Within r2SCAN, Ba3Zn2Sn2 in C2/m is found to have a states at Fermi level with spin-orbit coupling of 0.50 per eV per atom. Pd$_2$In$_2$O$_7$ pyrochlore was studied in r2SCAN, where its bulk over shear modulus equals 2.03, its longitudinal sound speed equals 6.87 km/s, its transverse sound speed equals 3.75 km/s, its mean sound speed equals 4.18 km/s, its Debye temperature equals 556 K and its minimum lattice thermal conductivity equals 1.6 W/(m K). YPd$_4$Si$_2$ in P4$_2$/mnm, no. 136 was studied in r2SCAN, where its formation energy equals -0.9 eV per atom. CsCdRhBr$_6$ in P312, no. 149 was studied in r2SCAN+rVV10, where its nearest neighbours (Rh–Br) equals 2.49 Å, its nearest neighbours (Cd–Br) equals 2.76 Å and its nearest neighbours (Cs–Br) equals 3.55 Å. Recoil-free γ-ray resonance absorption by tin-119 in alpha-bismuth stannate in Cc, no. 9 was studied in r2SCAN, where its mean isomer shift against CaSnO3 or SnO2 equals 0.09 mm/s. Hf$_2$CS MAX phase was studied in r2SCAN, where its volume equals 15 Å³ per atom. Within r2SCAN, Zr2RhGe2 in P4/mbm is found to have an electrons per atom (filled shells, Zr 4d) of 3.1, a band centre from the Fermi level (filled shells, Zr 4d) of -2.44 eV, an electrons per atom (filled shells, Rh 4d) of 8.3, a band centre from the Fermi level (filled shells, Rh 4d) of -2.93 eV, an electrons per atom (filled shells, Ge 4s) of 1.3 and a band centre from the Fermi level (filled shells, Ge 4s) of -9.68 eV. Te$_2$Se in P6$_3$/mmc, no. 194 was studied in r2SCAN+rVV10, where its states at Fermi level with spin-orbit coupling equals 0.12 per eV per atom.